Crystal, Space group, System, Functional, "Average Si–O bond length (4 bonds of the defect Si, 96-site supercell, single k-point) [Å]"
HfZrO4, "Pc, monoclinic", "nearest-neighbor Si(Hf)–W(Hf) pair, polar orthorhombic phase, alternating Hf and Zr (001) layers, charge state +2, C1 symmetry", HSE06 at r2SCAN's lattice, 1.659